La2Ag3 (I4/mmm) / r2SCAN meta-GGA / average partial charge on lanthanum by Bader partitioning: 1.34 e / average partial charge on silver by Bader partitioning: -0.89 e
Tm8Rh5C12 (C2/m) / r2SCAN meta-GGA / average partial charge on thulium by Bader partitioning: 1.79 e / average partial charge on rhodium by Bader partitioning: -0.59 e / average partial charge on carbon by Bader partitioning: -0.95 e
RbAg3ZrS4 (P-43m) / r²SCAN+rVV10 / average partial charge on rubidium by Bader partitioning: 0.84 e / average partial charge on silver by Bader partitioning: 0.36 e / average partial charge on zirconium by Bader partitioning: 1.99 e / average partial charge on sulfur by Bader partitioning: -0.97 e
RbK2UTe4 (P2/m) / r²SCAN+rVV10 / average partial charge on rubidium by Bader partitioning: 0.75 e / average partial charge on potassium by Bader partitioning: 0.80 e / average partial charge on uranium by Bader partitioning: 1.79 e / average partial charge on tellurium by Bader partitioning: -1.04 e
Zr6SiAs2 (P-62m) / r2SCAN meta-GGA / average partial charge on zirconium by Bader partitioning: 1.00 e / average partial charge on silicon by Bader partitioning: -2.18 e / average partial charge on arsenic by Bader partitioning: -1.90 e
PaPuO6 (I4/m) / r2SCAN meta-GGA / average partial charge on protactinium by Bader partitioning: 3.04 e / average partial charge on plutonium by Bader partitioning: 2.85 e / average partial charge on oxygen by Bader partitioning: -0.98 e
Hf4ZrC5 (I4/m) / r2SCAN meta-GGA / average partial charge on hafnium by Bader partitioning: 2.06 e / average partial charge on zirconium by Bader partitioning: 2.01 e / average partial charge on carbon by Bader partitioning: -2.05 e
Ag3NiCl6 (R-3) / r²SCAN+U / average partial charge on silver by Bader partitioning: 0.73 e / average partial charge on nickel by Bader partitioning: 1.18 e / average partial charge on chlorine by Bader partitioning: -0.56 e
La3Ag4P4O2 (I4/mmm) / r2SCAN meta-GGA / average partial charge on lanthanum by Bader partitioning: 1.90 e / average partial charge on silver by Bader partitioning: 0.06 e / average partial charge on phosphorus by Bader partitioning: -0.81 e / average partial charge on oxygen by Bader partitioning: -1.35 e
MgNiTi2O6 (R3) / r²SCAN+U / average partial charge on magnesium by Bader partitioning: 1.77 e / average partial charge on nickel by Bader partitioning: 1.36 e / average partial charge on titanium by Bader partitioning: 2.35 e / average partial charge on oxygen by Bader partitioning: -1.31 e
Mn2CuSn2 (Pmma) / r2SCAN meta-GGA / average partial charge on manganese by Bader partitioning: 0.36 e / average partial charge on copper by Bader partitioning: -0.20 e / average partial charge on tin by Bader partitioning: -0.26 e
LaH3 (Fm-3m) / r2SCAN meta-GGA / average partial charge on lanthanum by Bader partitioning: 1.86 e / average partial charge on hydrogen by Bader partitioning: -0.62 e
Ba2AuTe2F2 (P-4m2) / r²SCAN+rVV10 / average partial charge on barium by Bader partitioning: 1.57 e / average partial charge on gold by Bader partitioning: -0.40 e / average partial charge on tellurium by Bader partitioning: -0.50 e / average partial charge on fluorine by Bader partitioning: -0.87 e
La3Cu2Ga9 (Immm) / r2SCAN meta-GGA / average partial charge on lanthanum by Bader partitioning: 1.38 e / average partial charge on copper by Bader partitioning: -0.35 e / average partial charge on gallium by Bader partitioning: -0.38 e
Ba2AlGe (Amm2) / r2SCAN meta-GGA / average partial charge on barium by Bader partitioning: 1.11 e / average partial charge on aluminum by Bader partitioning: -0.18 e / average partial charge on germanium by Bader partitioning: -2.04 e
K2UW2O10 (Pnma) / r2SCAN meta-GGA / average partial charge on potassium by Bader partitioning: 0.89 e / average partial charge on uranium by Bader partitioning: 3.06 e / average partial charge on tungsten by Bader partitioning: 3.10 e / average partial charge on oxygen by Bader partitioning: -1.11 e